Crystal & System & Functional & Remark & Core-level Zn 2p3/2 binding energy (from the vacuum level of the adsorbate-free surface, calibrated to one measured line) [eV] \\
\hline
bare wurtzite ZnO(10-10) & surface Zn atom (bonded to 3 O, and to Cl of the adsorbate; 0.2 Å below the adsorbate-free surface's top heavy atom) beside the adsorbed product of the step Si2Cl6 → SiCl3* + SiCl3* (SiCl3 = trichlorosilyl), coverage 0.75 per nm² & PBEsol ΔSCF on r²SCAN+rVV10 geometries & its lab check passed, but had no case like this; its calibration, in a metal, may not carry over; the product may have lower forms & 1026.81 \\